Formula, Space group, System, Theory, Remark, Result
polar orthorhombic (Pca21) ZrO2 with Sc on 6.25% of the cation sites and compensating vacancies on 1.56% of the O sites, -, "(001) film at 0% biaxial strain, one quasi-random Zr30Sc2O63 cell", r2SCAN+rVV10, -, cell volume divided by the number of cation sites 33.89 Å3; avg. polar displacement of anions vs. ideal fluorite lattice sites 0.272 angstrom; mean biaxial stress (tension positive) 0.0 GPa
gaseous Ti(iPr)(OMe)2, -, name: isopropyldimethoxotitanium, ωB97M-V//ωB97X-D3(BJ), not checked against measurements, AIE (cation rearranges) 6.11 eV
4H-SiC, -, "substitutional O impurity at the C site neighboring interstitial H, 4H polytype, charge +1, C1 symmetry, local vibrational mode: the 2nd highest of 4, a bend or wag of H across its bonds to Si and Si", r²SCAN, the structure may be metastable in r2SCAN, kinetic energy distribution (KED) fraction for the H atom in the defect 0.83; kinetic energy distribution (KED) fraction for the O atom in the defect 0.07; fractional contribution to the mode kinetic energy from a Si neighbour 1.49 Å away from the H of the defect 0.02; angle between the c axis and the displacement of the defect H atom 46 °
low quartz (SiO2), -, "substitutional B impurity at the Si site neighboring a substitutional N impurity at the O site, charge -1, spin 1/2, about C1 symmetry, nucleus: O with 2 Si at 1.60 to 1.63 Å, 2.73 Å from the atom with the most spin, the lower in isotropic coupling's size of 2 such", HSE, -, smallest-magnitude principal value of the ¹⁷O hyperfine tensor -2.51 MHz; ¹⁷O A-tensor eigenvalue of intermediate magnitude -2.98 MHz; largest-magnitude principal value of the ¹⁷O hyperfine tensor -5.98 MHz; core spin-polarisation contribution to A_iso(¹⁷O) 0.52 MHz
gas-phase dissociative ionization e⁻ + TaF5(thf) → TaF4(thf)⁺ + F + 2 e⁻, -, thf: tetrahydrofuran, ωB97M-V//ωB97X-D3(BJ), not checked against measurements, thermochemical threshold Eth(0 K) 12.36 eV
gas-phase EI fragmentation pathway GaF2 + e⁻ → GaF + F⁺ + 2e⁻, -, -, B2GP-PLYP-D3(BJ)//ωB97X-D3(BJ), not checked against measurements, thermochemical threshold Eth(0 K) 20.29 eV
one B-for-Si substitution 4.4 Å deep in tetragonal MoSi2(112) with Si termination, -, -, rev-vdW-DF2, -, perpendicular height of boron measured from the outermost atoms of the clean surface -4.49 angstrom; off-site displacement of B 0.19 angstrom; nearest B–Si separation 2.39 angstrom; nearest B–Mo separation 2.49 angstrom; Bader charge of the boron atom -0.51 e; maximum host-atom displacement 0.19 angstrom
"fluorinated monoclinic HfO2(-111), with 18.3 F per nm²", -, "C atom (bonded to 2 C and N) of intact adsorbed aniline, coverage 0.76 per nm²", PBEsol ΔSCF on r2SCAN+rVV10 geometries, "its lab check passed, but had no case like this; the surface is metastable, as it has a lower form; a bond of the surface opens", C 1s XPS binding energy referred to the vacuum level of the surface before adsorption and calibrated to a single measured peak 292.12 eV
asymmetric Σ3 (77-2)//(1 1 10) tilt boundary about [1-10] in BCC Mo, -, -, GGA-PBEsol, not checked against measurements, separation energy 5.43 J m-2
N substituting for O near the a-Al2O3/a-InGaZnO4 interface, -, 6.5 Å from interface 1 on the amorphous InGaZnO4 side, HSE, one site in one model; a metastable level; the glass itself may hold the carrier; includes a wider rearrangement of the stack; its depth differs with its charge; this method missed its lab check, "ε(+2/+1) − E_VBM, a-InGaZnO4 2.58 eV"
zinc-blende CdTe, -, "substitutional As impurity at the Te site neighboring interstitial H, charge 0, C3v symmetry, local vibrational mode: the 3rd highest of 3, mostly of atoms other than the defect's H, 2-fold degenerate", RPBE at r2SCAN's lattice, -, harmonic wavenumber for a supercell of 64 lattice sites with single-k-point sampling 200 cm^-1
low-density amorphous InGaZnO4 (5.53 g/cm³), -, "O atom (bonded to 2 In, 1 Ga and 1 Zn at 1.81 to 2.42 Å), defect-free, melt-quenched sample 5", HSE06 on r2SCAN geometries, such values missed their lab check; a learned potential made the glass, oxygen-17 quadrupolar coupling C_Q 2.45 MHz
bulk In2O3 crystal, Ia-3, etch reaction 1/2 In2O3(s) + 3 HCl(g) + 2 PEt3(g) → InCl3(PEt3)2(g) + 1.5 H2O(g), HSE06-D3(BJ)//r2SCAN+rVV10, only r2SCAN+rVV10 has a lab check's verdict, net reaction energy per atom removed -3.10 eV
reaction IrCp(CO)2* → Ir(cyclo[CCHCHCHCH])(CO)2* + H* on Si-terminated IrSi(011) (axes b < a < c), -, -, RPBE//rev-vdW-DF2, -, "barrier height from the adsorbed reactant to the transition state 0.57 eV; apparent activation barrier, referenced to the gas-phase reactant 0.24 eV"
wurtzite AlN alloyed with Er at 33.3% of the cation sites, -, "zero external stress, single Al32Er16N48 SQS cell, lowest-lying free (unconstrained) switching path found, 48-f.u. cell", HSE06 on r2SCAN+rVV10 geometries, not checked against measurements, ΔEsw (switching barrier) 30.7 meV per formula unit
gas-phase dissociation MoCpH(CO)⁻ → MoH(CO)⁻ + Cp, -, -, ωB97M-V//ωB97X-D3(BJ), not checked against measurements; a ground state's spin is unsure, ΔE_diss(0 K) 4.32 eV